DFT results

RbB3C5 (Amm2, No. 38) was studied in DFT (PBE), where its density of states N(E) averaged over approximately EF ± 0.2 eV equals 0.217 states/eV per atom.